DFT results

TlHg3 (space group Pm-3m); PBEsol; DOS near E_F (about ±0.2 eV) 0.265 states/eV per atom
WZ AlAs, (0001) in-plane biaxial strain of +3%, no out-of-plane cell relaxation; GW (G₀W₀@LDA); calculated band gap 1.75 eV; vs experiment: unstrained AlAs (F-43m): band gap = 2.15 eV (300 K)
tetragonal NaScHf2O6 (space group I-42m); PBEsol; calculated band gap 3.10 eV
orthorhombic TaVW2S8 (space group Pmm2); PBE+D3(BJ); DOS near E_F (about ±0.4 eV) 0.301 states/eV per atom; spin polarisation in the vicinity of the Fermi level -13.10 %; maximum spin magnetic moment on a single atom 0.799 Bohr magnetons
CrTe2, 2D sheet, +0.8% uniaxial strain along the shortest lattice vector; r2SCAN; magnetic moment per atom 0.84 Bohr magnetons per atom
NaY2ScS4 (space group C2/m), +3% uniaxial strain along [010], other dimensions held; PBE; strain energy E_s 7.321 meV atom⁻¹; uniaxial stress (tension positive) 3.694 GPa
orthorhombic CdSnZn2O4 (space group Imm2); PBE+D3(BJ); electron effective mass m* 0.56 mₑ
trigonal TiSiC2 (space group P3m1); r2SCAN; hole conductivity effective mass (directional harmonic mean) 0.722 mₑ
CdCr2S4 thiospinel; HSEsol; magnetic moment per atom 0.86 Bohr magnetons per atom; vs experiment: saturation moment per atom = 0.793 μB (spinel, single crystal, 4.2 K, vapor transport grown)
HgZn3Se4 (space group Cm); LDA (remark: doubtful: it includes the strain energy of another functional's geometry); E_f -0.52 eV per atom
orthorhombic ordered Ga0.75Al0.25P0.75As0.25 (space group Amm2), uniaxially strained by +2.4% along [100], zero transverse strain; RPBE+D3; calculated band gap 1.17 eV
orthorhombic ordered Hf0.5Zr0.25Ti0.25O2 (space group Pmm2), +2% equibiaxial strain in (001); LDA; hole conductivity effective mass (directional harmonic mean) 2.570 mₑ
rhombohedral Ga2NP (space group R3m), external pressure of 12 GPa; PET-MAD-S 1.6 (machine-learned potential); cell volume per atom 14.3 Å³ per atom
cubic Cs2LiSbI6 (space group Fm-3m), +0.75% equibiaxial strain in (001); SevenNet-0 (machine-learned potential); strain energy E_s 0.285 meV atom⁻¹; average in-plane normal stress (+ tensile, − compressive) 0.133 GPa
orthorhombic ordered Mg0.375Zn0.625O (space group Imm2), (010) in-plane biaxial strain of +1.5%, no out-of-plane cell relaxation; PBE; hole conductivity effective mass (directional harmonic mean) 0.865 mₑ; strain energy E_s 4.741 meV atom⁻¹; average in-plane normal stress (+ tensile, − compressive) 3.989 GPa
ε-FeSi, +0.8% axial strain in the [111] direction; r2SCAN; wavenumber of the lowest-lying optical phonon at the Brillouin zone centre (negative if imaginary) 230.6 cm⁻¹